DFT results

GGA-PBEsol predicts that Au1 Cu1 Hg1 S4 Si1 (space group I4̄) has a lowest zone-center optical phonon frequency (negative if imaginary) of 12.35 1/cm.